Simulation summary

Within a mean-field microkinetic model on r2SCAN+rVV10//rev-vdW-DF2 (worse than guessing on published processes), thermal ALD of Cu on Cu(111) using Cu(dmap)2 followed by NH3 (doses: 10 Pa for 2 s then 100 Pa for 10 s, with 5 s purges, dmap: 1-dimethylamino-2-propoxide) (remark: this model missed its lab check; deposition by the precursor itself is probably false at low temperatures; the precursor already loosens a ligand as it lands; the model has no sink for the precursor's carbon, so any that stays limits growth; unlimited, CVD-like growth from an endless supply of gas, with solid C favoured) is found to have a net GPC (Cu, 400 °C) of 120000 atoms/nm².